rev-vdW-DF2 predicts that SiH₂ adsorbed on the (131) surface of C54-phase TiSi₂ with mixed Si/Ti termination (lattice parameters a < b < c) has a shortest bond from adsorbate Si to surface Si of 2.35 Å, a shortest bond from adsorbate Si to surface Ti of 2.66 Å, a shortest bond from adsorbate H to surface Ti of 1.91 Å and a longest Si-H bond length within the adsorbate of 1.67 Å.